Calculated properties

optB88-vdW//r2SCAN+rVV10 run on bare (110) face of tungsten, reaction HfCp(NMe2)3 → C11H22HfN3* + H* (by C-H scission; HfCp(NMe2)3 = (cyclopentadienyl)tris(dimethylamido)hafnium) at a full inhibitor layer of (dimethylamino)trimethylsilane (bound by SiMe3(NMe2) → SiC5H14N* + ½ H2; 2.0 per nm²), less one molecule per cell,, slab cell with a surface area of 1.48 nm² (remark: not checked against measurements) finished: reaction energy from the separated reactants to the adsorbed products = -2.23 eV
r2SCAN+rVV10//rev-vdW-DF2 run on elementary step SiH3SiH2* → SiH3* + SiH2* on Si-terminated PtSi(011) (b < a < c setting) (remark: not checked against measurements) finished: reaction energy at infinite separation of the adsorbed species = -0.54 eV
r2SCAN+rVV10//rev-vdW-DF2 run on splitting of chemisorbed CH3CC into adsorbed CH2CC and a hydrogen adatom on Si-terminated NbSi2(10-12) (remark: not checked against measurements) finished: reaction energy at infinite separation of the adsorbed species = 0.21 eV
RPBE//r2SCAN+rVV10 run on Si(111) with a full layer of H, one on each top Si atom, etch step (*Si)2Si(OH)2 + H2O(g) + H2O(g) → (*Si)Si(OH)3 + *SiH + H2O(g) (H2O breaking the Si-Si back bond, with a second H2O as the proton's relay; once the site has reacted with 1 H2O), A = 1.15 nm² per surface cell (remark: not checked against measurements; other bonds change too) finished: reaction energy ΔE = E(separated products) − E(separated reactants) = -0.22 eV, energy change from the separated reactants to the products as adsorbed, desorption not included = -0.11 eV, energy to desorb the gaseous product = -0.10 eV
r2SCAN+rVV10//rev-vdW-DF2 run on reaction (MeCp)* + O* → cyclo[C(CH2)CHCHCHCH]* + OH* on Ru(0001) (remark: not checked against measurements) finished: reaction energy at infinite separation of the adsorbed species = 0.14 eV
optB88-vdW//rev-vdW-DF2 run on reaction Ti(NH3)Cp2* → TiCp2* + NH3* on N/Ti-terminated TiN(100) (remark: this method puts whole depositions too far uphill) finished: reaction energy at infinite separation of the adsorbed species = -0.09 eV
r2SCAN+rVV10//rev-vdW-DF2 run on surface reaction MoBr2(ads) + H(ads) → MoBr(ads) + HBr(ads) on Mo(111) (remark: this method puts whole depositions too far uphill) finished: reaction energy at infinite separation of the adsorbed species = 2.60 eV
optB88-vdW//rev-vdW-DF2 run on surface step MoI4* + H* ⟶ MoI3* + HI* on Mo5Si3(110) terminated by Si (remark: this method puts whole depositions too far uphill) finished: reaction energy at infinite separation of the adsorbed species = -0.19 eV
r2SCAN+rVV10 run on bare (111) face of copper, reaction [C2H5O]* + Hf(MeCp)2Me(OMe) → Me* + [C2H5O]Hf(MeCp)2(OMe) (Hf(MeCp)2Me(OMe) = methoxo(methyl)bis(methylcyclopentadienyl)hafnium) at a full inhibitor layer of ethanol (bound by EtOH → C2H5O* + ½ H2; 4.7 per nm²), less one molecule per cell,, slab cell with a surface area of 1.48 nm² (remark: not checked against measurements) finished: reaction energy from the separated reactants to the adsorbed products = -1.35 eV, net reaction energy with reactants and products at infinite separation = -0.54 eV
rev-vdW-DF2 run on *CH2C(C)CH → *CH2CC + *CH on the Si-terminated (112) facet of tetragonal-phase MoSi2 (remark: not checked against measurements; the surface itself rearranges) finished: reaction energy at infinite separation of the adsorbed species = 0.56 eV
rev-vdW-DF2//r2SCAN+rVV10 run on fluorinated α-Al2O3(0001), with 15.3 bridging F per nm², etch step *AlF3 + HF(g) → *AlF3-F + H (on 1 O) (HF splitting its H-F bond), 1.37 nm² slab model (remark: not checked against measurements; a surface atom is also pulled from its site; the reacting atom has left the lattice) finished: reaction energy from separated reactants to product = 0.26 eV
RPBE//r2SCAN+rVV10 run on fluorinated monoclinic HfO2(-111), with 18.3 F per nm², ligand transfer F* + BCl3 → Cl* + BFCl2, which hands Cl to a top Hf atom (originally bonded to 5 F and 3 O), 1.31 nm² cell (remark: not checked against measurements; a surface atom is also pulled from its site; the starting site has a lower form; the surface is metastable, as it has a lower form) finished: energy change from the separated reactants to the products as adsorbed, desorption not included = -0.29 eV
r2SCAN+rVV10//rev-vdW-DF2 run on the reaction SiI* → I* + Si* on Si-terminated C49-TiSi2(021) (axes a < c < b) (remark: not checked against measurements) finished: reaction energy at infinite separation of the adsorbed species = -0.35 eV
r2SCAN+rVV10//rev-vdW-DF2 run on AlH2(N(CH3)3)* → AlH(N(CH3)3)* + H* on Rh(111) (remark: this method puts whole depositions too far uphill; the slab's lower magnetic state isn't used) finished: reaction energy at infinite separation of the adsorbed species = -0.04 eV
rev-vdW-DF2 run on the reaction HCl* + O* → OH* + Cl* on Si-terminated Mo3Si(110) (remark: not checked against measurements) finished: reaction energy at infinite separation of the adsorbed species = -0.91 eV
rev-vdW-DF2 run on surface reaction IrCl2(ads) + H(ads) → IrCl(ads) + HCl(ads) on Ir(111) (remark: this method puts whole depositions too far uphill; a bond is so stretched that an adsorbate may be little more than its pieces) finished: reaction energy at infinite separation of the adsorbed species = 0.95 eV
optB88-vdW//rev-vdW-DF2 run on reaction Al(dmap)(CH3)2* → Al(dmap)(CH3)* + CH3* on Al/Ni-terminated NiAl(110), dmap: 1-dimethylamino-2-propoxide (remark: this method puts whole depositions too far uphill) finished: reaction energy at infinite separation of the adsorbed species = 0.03 eV
HSE06-D3(BJ)//r2SCAN+rVV10 run on amorphous SiO2 surface bearing 4.1 OH groups per nm², reaction [C2H3O2]* + AlMe2(OiPr) → Me* + [C2H3O2]AlMe(OiPr) (AlMe2(OiPr) = isopropoxodimethylaluminium) at a full inhibitor layer of acetic acid (bound by AcOH + OH* → C2H3O2* + H2O; 3.4 per nm²), slab cell with a surface area of 1.45 nm² (remark: not checked against measurements; one patch of a glass that a learned potential made; the slab has a lower form) finished: reaction energy from the separated reactants to the adsorbed products = -1.97 eV, net reaction energy with reactants and products at infinite separation = -1.04 eV
r2SCAN+rVV10//rev-vdW-DF2 run on the reaction CH2CHC(O)CHCHCHCH* + O* → CH2CHC(O)CHCHCHC* + OH* on Ni(111) (remark: not checked against measurements; close to its periodic image, so may depend on the cell's size) finished: reaction energy at infinite separation of the adsorbed species = 0.01 eV
r2SCAN+rVV10 run on a-Si3N4 with 4.3 NH2/nm² and 4.3 NH/nm², reaction [C5H7O2]* + HfCp2Cl2 → Cl* + [C5H7O2]Hf(C5H5)2Cl (HfCp2Cl2 = dichlorobis(cyclopentadienyl)hafnium) at a full inhibitor layer of acetylacetone (enol) (bound by Hacac + NH2* → C5H7O2* + NH3; 3.4 per nm²), less one molecule per cell,, slab cell with a surface area of 1.16 nm² (remark: not checked against measurements; a spectator ligand has slipped on or left its metal; its edge-sharing tetrahedra may be unusually reactive; one patch of a glass that a learned potential made; the slab has a lower form) finished: reaction energy from the separated reactants to the adsorbed products = -0.39 eV
r2SCAN+rVV10//rev-vdW-DF2 run on the reaction Co(CO)3(NO)* + O* → Co(CO)2(NO)* + CO2* on Co(0001) (remark: this method puts whole depositions too far uphill; a ligand is bound by another atom than usual) finished: reaction energy at infinite separation of the adsorbed species = 1.08 eV
ωB97M-V//r2SCAN+rVV10 run on adsorbate-free anatase TiO2(101), reaction MoO2Cl* → MoO2* + Cl* (further dissociation; following MoO2Cl2 → MoO2Cl* + Cl*; the grafted Mo is bonded to two O of the surface), lateral cell area of 1.16 nm² (remark: not checked against measurements) finished: reaction energy (ΔE_rxn) = 0.04 eV, energy of reaction to the product, lowest-energy site found = -0.16 eV
rev-vdW-DF2//r2SCAN+rVV10 run on amorphous WO3 with 4.1 OH/nm² (model of the native oxide on W), reaction MoOF4 → MoOF3* + F*, slab cell with a surface area of 1.46 nm² (remark: not checked against measurements; one patch of a glass that a learned potential made; other bonds change too) finished: reaction energy from the separated reactants to the adsorbed products = -0.60 eV